{"formula": "polar o-Hf0.5Zr0.5O2 with 3.12% of the cations replaced by Cd and 1.56% of the O sites left vacant as compensation", "case": "stress-free, one quasi-random Zr16Hf15CdO63 cell", "xc": "r²SCAN+rVV10", "mean net Bader charge of Cd [e]": 1.33, "mean net Bader charge of Hf [e]": 2.73, "mean net Bader charge of Zr [e]": 2.69, "mean net Bader charge of O [e]": -1.35}
{"formula": "cadmium-doped o-HfO2 (Pbcn), dopant content 3.12% of cation sites, compensating oxygen-vacancy content 1.56% of oxygen sites", "case": "stress-free, one quasi-random Hf31CdO63 cell", "xc": "r²SCAN+rVV10", "mean net Bader charge of Cd [e]": 1.33, "mean net Bader charge of Hf [e]": 2.73, "mean net Bader charge of O [e]": -1.37}